DFT results

Within SG4, ordered Cs1.5K1.5P [R-3m] (remark: without LO-TO splitting) is found to have a highest optical phonon frequency at Γ of 219 cm⁻¹.
LaCoAl6 [P4/mmm] was studied in HSE03 (remark: without LO-TO splitting), where its highest optical phonon frequency at Γ equals 421 cm⁻¹.
Pd2NiGa [P4/mmm] was studied in PET-OMat-S (machine-learned potential) (remark: without LO-TO splitting), where its highest optical phonon frequency at Γ equals 225 cm⁻¹.
Within PET-OMat-S (machine-learned potential), Zn3InAlS6 [R3] (remark: without LO-TO splitting) is found to have a highest optical phonon frequency at Γ of 424 cm⁻¹.
Within EAM (force field), Ta4Co3Ni [Amm2] (remark: without LO-TO splitting) is found to have a highest optical phonon frequency at Γ of 267 cm⁻¹.
Within PBEsol, Be2Cd3SSe4 [I-4m2] (remark: without LO-TO splitting) is found to have a highest optical phonon frequency at Γ of 502 cm⁻¹.
Within MACE-MPA-0 (machine-learned potential), CsNa2As [Pmmn] (remark: without LO-TO splitting) is found to have a highest optical phonon frequency at Γ of 204 cm⁻¹.
Mn2HfTeO8 [Cmmm] was studied in PBEsol (remark: without LO-TO splitting), where its highest optical phonon frequency at Γ equals 748 cm⁻¹.